Q: What does HSE06 give for BaCuScSe3 (space group Cmcm)?
A: The average volume per atom is 24.2 A^3/atom.

Task: estimate the r2SCAN+U result for TlLaCo2O6 (space group P21).
Answer: average volume per atom 11.2 A^3/atom